1. H₂S on H-covered Co(0001) (θ_H = 1 ML, fcc hollows), molecular adsorption, coverage 1.19 nm⁻²: rev-vdW-DF2 (remark: not checked against measurements) adsorption energy, negative when adsorption is favourable -0.17 eV
2. zirconium trialuminide in I4/mmm, tetragonal, vacant aluminum site, Wyckoff position 4c (Al), D0_23 phase: RPBE + defect scattering theory (remark: not checked against measurements) average residual resistivity per at.% over crystal directions, dilute limit 19.6 μΩ cm per at.%
3. TiN(100) (clean surface), tricarbonyl(2,3-dimethylbutadiene)ruthenium adsorbed on a full inhibitor layer of ethanol (bound by EtOH → C2H5O* + ½ H2; 6.7 per nm²), less one molecule per cell,, A = 1.78 nm² per cell: optB88-vdW//r2SCAN+rVV10 (remark: not checked against measurements; its electronic state is in doubt) molecular adsorption energy, E(surface + molecule) − E(surface) − E(molecule) -0.78 eV
4. m-phase HfO₂ (P21/c) with a cerium content of 12.5% of all cations, zero external stress, random alloy modelled by one Hf₂₈Ce₄O₆₄ SQS: r2SCAN+rVV10 direction-averaged clamped-strain static permittivity 19.1, minimum principal static dielectric constant (clamped, constant strain) 16.2, intermediate principal static dielectric constant at constant strain 19.7, largest principal static relative permittivity ε^S 21.5